Simulation summary

compound, system, functional, remark, isotropic component of the ¹⁷⁷Hf hyperfine tensor [MHz], axial part (A∥ − A_iso)/2 of the ¹⁷⁷Hf hyperfine tensor [MHz]
ferroelectric orthorhombic hafnium dioxide, "complex formed by a Sr-on-Hf substitution and a Sr-on-Hf substitution, charge -1, spin 1/2, about C1 symmetry, nucleus: Hf with 7 O at 2.02 to 2.29 Å, 3.99 Å from the atom with the most spin", hybrid DFT (HSE06), the electron may be partly the host's own; the isotropic part lacks core polarization, 27.1, 5.94